DFT results

optB88-vdW//r2SCAN+rVV10 run on TiN (100), bare, reaction SiH3(NSi2H6) → SiH2(NSi2H6)* + H* at a full inhibitor layer of aniline (bound by aniline → C6H6N* + ½ H2; 4.5 per nm²), 1.78 nm² supercell (remark: not checked against measurements; its electronic state is in doubt) finished: activation energy E_a referenced to the adsorbed state = 1.97 eV
transition-state theory on rev-vdW-DF2//r2SCAN+rVV10 run on OH-terminated amorphous SiO2 (4.1 OH nm⁻²), (cyclopentadienyl)tris(dimethylamido)hafnium adsorbed on a full inhibitor layer of octylphosphonic acid (bound by OctPO3H2 + OH* → PC8H18O3* + H2O; 4.1 per nm²), 1.45 nm² supercell (remark: not checked against measurements; one patch of a glass that a learned potential made; the slab has a lower form; with estimated vibrations) finished: log10 of the molecular desorption rate constant in s⁻¹ at 150 °C = 12.9
transition-state theory on rev-vdW-DF2//r2SCAN+rVV10 run on OH-terminated amorphous Al2O3 (7.2 OH nm⁻²), Mo(CO)6 adsorbed on a full inhibitor layer of octylphosphonic acid (bound by OctPO3H2 → OctPO3H2*; 4.5 per nm²), supercell area 1.11 nm², p_gas = 10 Pa (remark: not checked against measurements; one patch of a glass that a learned potential made; the reference layer relaxed to a lower form; the slab has a lower form; with estimated vibrations) finished: base-10 logarithm of the equilibrium fractional coverage of the intact adsorbate at 250 °C, without reactions = -9.2
transition-state theory on rev-vdW-DF2//r2SCAN+rVV10 run on bare W(110), reaction HfCl4 → HfCl3* + Cl* at a full inhibitor layer of 1-octanethiol (bound by OctSH → C8H17S* + ½ H2; 6.1 per nm²), less one molecule per cell,, 1.48 nm² cell, gas at 10 Pa (remark: not checked against measurements; from a constrained structure, not a true saddle; the inhibitors move aside, over an unknown barrier; the top may be a constrained point on the way into the layer; with estimated vibrations) finished: Arrhenius activation energy referenced to the adsorbed state at 250 °C = 1.24 eV, log10 of the first-order rate constant for reaction of the adsorbed species, in s⁻¹, at 250 °C = 0.1, log10 k_r (reverse reaction, k_r in s⁻¹) at 250 °C = 2.3, log10 of the forward rate per site in s⁻¹ at 250 °C, ignoring the reverse reaction = -11.2